{"compound": "tarapacaite (K₂CrO₄)", "method": "r²SCAN + spin-orbit coupling", "SOC-induced valence-band spin splitting [meV]": 0.00, "valence-band linear Rashba/Dresselhaus spin-splitting coefficient [eV Å]": 0.00, "spin-splitting energy ΔE (CB) [meV]": 0.00, "spin-splitting parameter α of the conduction band [eV Å]": 0.00}
{"compound": "strontium calcium niobium oxide Sr₃CaNb₂O₉", "space_group": "P2₁/c", "method": "r²SCAN + spin-orbit coupling", "SOC-induced valence-band spin splitting [meV]": 0.00, "valence-band linear Rashba/Dresselhaus spin-splitting coefficient [eV Å]": 0.00, "spin-splitting energy ΔE (CB) [meV]": 0.00, "spin-splitting parameter α of the conduction band [eV Å]": 0.00}
{"compound": "Rh₂TeSeBr₂", "space_group": "Cm", "method": "r²SCAN + spin-orbit coupling", "SOC-induced valence-band spin splitting [meV]": 32, "spin-splitting energy ΔE (CB) [meV]": 4, "spin-splitting parameter α of the conduction band [eV Å]": 0.27}
{"compound": "francium cadmium sulfide Fr₂Cd₂S₃", "space_group": "C2/m", "method": "r²SCAN + spin-orbit coupling", "SOC-induced valence-band spin splitting [meV]": 0.00, "valence-band linear Rashba/Dresselhaus spin-splitting coefficient [eV Å]": 0.00, "spin-splitting energy ΔE (CB) [meV]": 0.00, "spin-splitting parameter α of the conduction band [eV Å]": 0.00}
{"compound": "intermetallic Li₂TlBi", "space_group": "Fm-3m", "method": "r²SCAN + spin-orbit coupling", "SOC-induced valence-band spin splitting [meV]": 0.00, "valence-band linear Rashba/Dresselhaus spin-splitting coefficient [eV Å]": 0.00, "spin-splitting energy ΔE (CB) [meV]": 0.00, "spin-splitting parameter α of the conduction band [eV Å]": 0.00}
{"compound": "strontium magnesium arsenide Sr₂Mg₂As₃", "space_group": "C2/m", "method": "r²SCAN + spin-orbit coupling", "SOC-induced valence-band spin splitting [meV]": 0.00, "valence-band linear Rashba/Dresselhaus spin-splitting coefficient [eV Å]": 0.00, "spin-splitting energy ΔE (CB) [meV]": 0.00, "spin-splitting parameter α of the conduction band [eV Å]": 0.00}
{"compound": "YAsS₃", "space_group": "Ama2", "method": "r²SCAN + spin-orbit coupling", "SOC-induced valence-band spin splitting [meV]": 0.00, "valence-band linear Rashba/Dresselhaus spin-splitting coefficient [eV Å]": 0.15, "spin-splitting energy ΔE (CB) [meV]": 0.00}
{"compound": "InBr2Cl", "space_group": "C2", "method": "r²SCAN + spin-orbit coupling", "SOC-induced valence-band spin splitting [meV]": 18, "valence-band linear Rashba/Dresselhaus spin-splitting coefficient [eV Å]": 0.08, "spin-splitting energy ΔE (CB) [meV]": 0.00, "spin-splitting parameter α of the conduction band [eV Å]": 0.08}
{"compound": "cesium lanthanum bismuth selenide Cs₃La₂BiSe₆", "space_group": "C2/m", "method": "r²SCAN + spin-orbit coupling", "SOC-induced valence-band spin splitting [meV]": 0.00, "valence-band linear Rashba/Dresselhaus spin-splitting coefficient [eV Å]": 0.00, "spin-splitting energy ΔE (CB) [meV]": 0.00, "spin-splitting parameter α of the conduction band [eV Å]": 0.00}
{"compound": "strontium magnesium silicide SrMgSi", "space_group": "Pnma", "method": "r²SCAN + spin-orbit coupling", "SOC-induced valence-band spin splitting [meV]": 0.00, "valence-band linear Rashba/Dresselhaus spin-splitting coefficient [eV Å]": 0.00, "spin-splitting energy ΔE (CB) [meV]": 0.00, "spin-splitting parameter α of the conduction band [eV Å]": 0.00}
{"compound": "silver tantalum oxide AgTa₃O₈", "space_group": "P2₁/c", "method": "r²SCAN + spin-orbit coupling", "SOC-induced valence-band spin splitting [meV]": 0.00, "valence-band linear Rashba/Dresselhaus spin-splitting coefficient [eV Å]": 0.00, "spin-splitting energy ΔE (CB) [meV]": 0.00, "spin-splitting parameter α of the conduction band [eV Å]": 0.00}
{"compound": "rubidium yttrium scandium selenide Rb₃Y₂ScSe₆", "space_group": "C2/m", "method": "r²SCAN + spin-orbit coupling", "SOC-induced valence-band spin splitting [meV]": 0.00, "valence-band linear Rashba/Dresselhaus spin-splitting coefficient [eV Å]": 0.00, "spin-splitting energy ΔE (CB) [meV]": 0.00, "spin-splitting parameter α of the conduction band [eV Å]": 0.00}
{"compound": "strontium hafnium oxide SrHfO₃", "space_group": "Pnma", "method": "r²SCAN + spin-orbit coupling", "SOC-induced valence-band spin splitting [meV]": 0.00, "valence-band linear Rashba/Dresselhaus spin-splitting coefficient [eV Å]": 0.00, "spin-orbit split-off energy of the conduction band [eV]": 0.25, "spin-splitting energy ΔE (CB) [meV]": 0.00, "spin-splitting parameter α of the conduction band [eV Å]": 0.00}
{"compound": "C₂₀H₁₇NO₈S₂", "space_group": "P1", "method": "r²SCAN + spin-orbit coupling", "SOC-induced valence-band spin splitting [meV]": 0.00, "spin-splitting energy ΔE (CB) [meV]": 0.00}
{"compound": "silver gold gallium sulfide AgAuGa₂S₄", "space_group": "I-4", "method": "r²SCAN + spin-orbit coupling", "SOC-induced valence-band spin splitting [meV]": 25, "valence-band linear Rashba/Dresselhaus spin-splitting coefficient [eV Å]": 0.28, "spin-splitting energy ΔE (CB) [meV]": 0.00, "spin-splitting parameter α of the conduction band [eV Å]": 0.21}
{"compound": "KAgClF", "space_group": "P6₃mc", "method": "r²SCAN + spin-orbit coupling", "SOC-induced valence-band spin splitting [meV]": 0.00, "spin-splitting energy ΔE (CB) [meV]": 0.00}
{"compound": "zinc molybdenum nitride ZnMoN₂", "space_group": "P6₃mc", "method": "r²SCAN + spin-orbit coupling", "SOC-induced valence-band spin splitting [meV]": 0.00, "valence-band linear Rashba/Dresselhaus spin-splitting coefficient [eV Å]": 0.06, "spin-splitting energy ΔE (CB) [meV]": 32}
{"compound": "lanthanum thorium oxide La₂Th₅O₁₃", "space_group": "R3m", "method": "r²SCAN + spin-orbit coupling", "SOC-induced valence-band spin splitting [meV]": 32, "spin-splitting energy ΔE (CB) [meV]": 0.00, "spin-splitting parameter α of the conduction band [eV Å]": 0.06}
{"compound": "In₂O(TeO₃)₂", "space_group": "C2/c", "method": "r²SCAN + spin-orbit coupling", "SOC-induced valence-band spin splitting [meV]": 0.00, "valence-band linear Rashba/Dresselhaus spin-splitting coefficient [eV Å]": 0.00, "spin-splitting energy ΔE (CB) [meV]": 0.00, "spin-splitting parameter α of the conduction band [eV Å]": 0.00}
{"compound": "C₂₆H₂₂N₄O₄", "space_group": "P-1", "method": "r²SCAN + spin-orbit coupling", "SOC-induced valence-band spin splitting [meV]": 0.00, "valence-band linear Rashba/Dresselhaus spin-splitting coefficient [eV Å]": 0.00, "spin-splitting energy ΔE (CB) [meV]": 0.00, "spin-splitting parameter α of the conduction band [eV Å]": 0.00}
{"compound": "LiNb3Rh4Bi4", "space_group": "I-42m", "method": "r²SCAN + spin-orbit coupling", "SOC-induced valence-band spin splitting [meV]": 50, "valence-band linear Rashba/Dresselhaus spin-splitting coefficient [eV Å]": 0.53, "spin-splitting energy ΔE (CB) [meV]": 0.00, "spin-splitting parameter α of the conduction band [eV Å]": 0.05}
{"compound": "SrSiO₃", "space_group": "R-3c", "method": "r²SCAN + spin-orbit coupling", "SOC-induced valence-band spin splitting [meV]": 0.00, "valence-band linear Rashba/Dresselhaus spin-splitting coefficient [eV Å]": 0.00, "spin-splitting energy ΔE (CB) [meV]": 0.00, "spin-splitting parameter α of the conduction band [eV Å]": 0.00}
{"compound": "Ba3CaSe4", "space_group": "Cmmm", "method": "r²SCAN + spin-orbit coupling", "SOC-induced valence-band spin splitting [meV]": 0.00, "valence-band linear Rashba/Dresselhaus spin-splitting coefficient [eV Å]": 0.00, "spin-splitting energy ΔE (CB) [meV]": 0.00, "spin-splitting parameter α of the conduction band [eV Å]": 0.00}
{"compound": "Ba2CuPO", "space_group": "P21/m", "method": "r²SCAN + spin-orbit coupling", "SOC-induced valence-band spin splitting [meV]": 0.00, "valence-band linear Rashba/Dresselhaus spin-splitting coefficient [eV Å]": 0.00, "spin-splitting energy ΔE (CB) [meV]": 0.00, "spin-splitting parameter α of the conduction band [eV Å]": 0.00}